Computed values

Task: estimate the WC result for the (0 1 0) face of GaAl<sub>3</sub>PAs<sub>3</sub> in Cm (d<sub>slab</sub> = 8.0 Å).
Answer: surface energy per unit area 0.80 J/m2

Q: What does PET-MAD-S 1.6 (machine-learned potential) give for the (0 0 1) face of PtCuAl<sub>2</sub> in P2<sub>1</sub> (d<sub>slab</sub> = 9.6 Å)?
A: The surface energy per unit area is 1.43 J/m2.

Q: What does rSCAN give for the (0 0 1) face of B1 NaH (d<sub>slab</sub> = 12.0 Å) (remark: doubtful: it includes the strain energy of another functional's geometry)?
A: The surface energy per unit area is 0.24 J/m2.

Q: What does BLYP+D3(BJ) give for the (1 1 0) face of zinc-blende ZnSe (d<sub>slab</sub> = 8.0 Å)?
A: The surface energy per unit area is 0.74 J/m2.
When it is measured, the surface energy is 0.6 J/m² ((110) face, fracture energy, fracture experiments).

Task: estimate the PET-OMat-S (machine-learned potential) result for the (11-20) face of Si<sub>2</sub>CGe in R3m (d<sub>slab</sub> = 3.5 Å).
Answer: surface energy per unit area 0.50 J/m2

Q: What does PET-OMat-S (machine-learned potential) give for the (10-10) face of CdI2-type NiTe<sub>2</sub> (d<sub>slab</sub> = 6.7 Å)?
A: The surface energy per unit area is 0.34 J/m2.

Q: What does r2SCAN+D3(BJ)-ATM give for the (1 0 0) face of ordered Ge<sub>0.5</sub>Si<sub>0.5</sub>O<sub>2</sub> in Cmmm (d<sub>slab</sub> = 6.1 Å)?
A: The surface energy per unit area is 1.25 J/m2.

Q: What does revTPSS give for the (100) surface of TaNbO5 in Pmn21 (3.8 Å film) (remark: doubtful: it includes the strain energy of another functional's geometry)?
A: The surface energy per unit area is 0.51 J/m2.

Q: What does DFT (PBE) give for the (100) surface of RuSeTe in Pmn21 (7.9 Å film)?
A: The surface energy per unit area is 1.03 J/m2.

Task: estimate the DFT (r2SCAN) result for the (1 1 0) face of AgO<sub>4</sub>I in I-42m (d<sub>slab</sub> = 14.7 Å) (remark: doubtful: it includes the strain energy of another functional's geometry).
Answer: surface energy per unit area 0.15 J/m2

Q: What does DFT (PBEsol) give for the (0 0 1) face of InTaS<sub>2</sub>Se<sub>2</sub> in P2<sub>1</sub>/c (d<sub>slab</sub> = 9.5 Å)?
A: The surface energy per unit area is 0.13 J/m2.

Task: estimate the DFT (r2SCAN) result for the (010) surface of Sc2Se3 in Pnma (5.7 Å film) (remark: doubtful: it includes the strain energy of another functional's geometry).
Answer: surface energy per unit area 0.62 J/m2